Crystal & Space group & System & Method & Remark & E$_{vac}$ − E$_{CBM}$ [eV] & expt. \\
\hline
(110)-oriented chalcopyrite silver indium selenide surface & - & 13.1 Å film & HSEsol & - & 4.6 & - \\
(100)-oriented Ga$_5$P$_4$As surface & Imm2 & 5.9 Å film & DFT (LDA) & - & 5.1 & - \\
Si2CGe & R3m & (11-20) surface, 3.6 Å film & DFT (PBE) & - & 4.1 & - \\
(0001)-oriented β-silicon nitride surface & - & 4.4 Å film & DFT (LDA) & - & 4.9 & Si3N4 (amorphous): electron affinity = 2 eV \\
(100)-oriented Cd$_4$MgS$_4$Te surface & I$\bar{4}$m2 & 8.6 Å film & WC & - & 3.9 & - \\
MoCrW$_2$O$_{12}$ & Cm & free-standing 2D crystal, 1 layer & r²SCAN+rVV10 & doubtful & 6.9 & - \\
Mo$_3$Se$_2$S$_4$ & - & free-standing 2D crystal & AM05 & - & 4.1 & - \\
(11$\bar{2}$0)-oriented GaInAsSb surface & P3m1 & 10.7 Å film & optB88-vdW & - & 4.3 & - \\
(11$\bar{2}$0)-oriented CuCaP surface & P6$_3$/mmc & 8.0 Å film & DFT (LDA) & - & 3.2 & - \\
(010)-oriented Ge$_2$N$_2$O surface & Cmc2$_1$ & 5.8 Å film & HSE06@PBE & - & 4.5 & - \\
MoWSTe$_3$ & C2/m & free-standing 2D crystal, 2 layers & hybrid DFT (HSE06) & - & 4.1 & - \\
(100)-oriented lithium calcium silicate surface & I$\bar{4}$2m & 12.6 Å film & HSE06@PBE & - & 2.6 & - \\
(100)-oriented Cu$_3$BrI$_2$ surface & Imm2 & 8.5 Å film & PW91 & - & 2.9 & - \\
ZrSSe & P6$_3$mc & free-standing 2D crystal, 2 layers & DFT (PBE) & doubtful & 5.6 & - \\
(001)-oriented AgLiF$_4$ surface & P2$_1$/c & 8.1 Å film & HSE06@PBE & - & 7.4 & - \\
(010)-oriented tantalum pentoxide surface & Cmmm & 13.1 Å film & DFT (PBEsol) & - & 4.8 & Ta2O5 (phase not stated): electron affinity = 3.3 eV \\